formula & case & functional & remark & length of the shortest nickel–silicon bond [Å] & length of the longest nickel–silicon bond [Å] & Ni–Cl bond length to the adsorbate [Å] \\
\hline
clean (010) face of orthorhombic NiSi (Pnma, shortest axis b) & surface Ni atom (bonded to 4 Si, and to Cl of the adsorbate; 0.2 Å above the adsorbate-free surface's top heavy atom) beside intact adsorbed SiH3Cl, θ = 0.89 nm⁻² & r2SCAN+rVV10 & the thin slab distorts; the surface is metastable, as it has a lower form; partly dissociated, with a bond stretched by over 18%; at best metastable, as a reacted form is lower & 2.26 & 2.38 & 2.31 \\